Formula & Symmetry & Method & Density of states within about 0.4 eV of the Fermi level [states/eV per atom] \\
\hline
IrCo4Al7 & Pmmm & vdW-DF & 0.619 \\